First-principles data

[r2SCAN] PdGa₃Sn (space group P2₁/m, no. 11): lightness (L*) = 90, a* value = 0.00, CIELAB b* (+ yellow, − blue) = 0.00, C* (CIELAB color) = 0.00
[r2SCAN] Hf₄C₂Bi (space group R-3m, no. 166): lightness (L*) = 75, a* value = 2, CIELAB b* (+ yellow, − blue) = 17, C* (CIELAB color) = 17
[r2SCAN] Sc₂IrGa₈ (space group P4/mmm, no. 123): lightness (L*) = 83, a* value = 0.00, CIELAB b* (+ yellow, − blue) = 1, C* (CIELAB color) = 1
[r2SCAN] NbIr₆Al₅ (space group Immm, no. 71): lightness (L*) = 76, a* value = 0.00, CIELAB b* (+ yellow, − blue) = -1, C* (CIELAB color) = 1
[r2SCAN] Ir₂Ge₅ (space group C2/c, no. 15): lightness (L*) = 73, a* value = 2, CIELAB b* (+ yellow, − blue) = -2, C* (CIELAB color) = 3
[r2SCAN] Sr₂Mg₅In₅ (space group Pmmm, no. 47): lightness (L*) = 86, a* value = 2, CIELAB b* (+ yellow, − blue) = 0.00, C* (CIELAB color) = 2
[r2SCAN] Ca₈Au₃As₂ (space group Cmmm, no. 65): lightness (L*) = 59, a* value = 10, CIELAB b* (+ yellow, − blue) = 2, C* (CIELAB color) = 11
[r2SCAN] La₂Ru₂Si₂C (space group C2/m, no. 12): lightness (L*) = 73, a* value = -2, CIELAB b* (+ yellow, − blue) = 2, C* (CIELAB color) = 2